single CuInP2S6-type layer of CuInP2S6, ε_biaxial = +4%, nonpolar geometry using the polar state's lattice vectors; DFT (r2SCAN) (remark: not checked against measurements); energy relative to the polar form: 434.92 meV per 10-atom cell